First-principles data

Hf1 In1 Zr2 (space group #123) by PBEsol -> ΔH_f -0.3 eV per atom
LaPdSi2 (space group Cmcm) by PBEsol -> ΔH_f -0.9 eV per atom
Hg1 Lu1 Sn2 (space group #129) by r²SCAN+rVV10+SOC (remark: doubtful: it includes the strain energy of another functional's geometry) -> ΔH_f -0.4 eV per atom
Hf1 Se2 Te6 Ti1 Zr2 (space group #1) by rVV10 -> ΔH_f -0.9 eV per atom
Ga4 Ni3 Pd1 Pt4 (space group #8) by r2SCAN -> ΔH_f -0.4 eV per atom
C3 Nb2 Ta4 (space group #156) by PBEsol -> ΔH_f -0.6 eV per atom
Ge1 Ni2 Si1 (space group #26) by r2SCAN -> ΔH_f -0.4 eV per atom
C3 Hf6 N1 (space group #5) by r²SCAN+SOC (remark: doubtful: it includes the strain energy of another functional's geometry) -> ΔH_f -1.1 eV per atom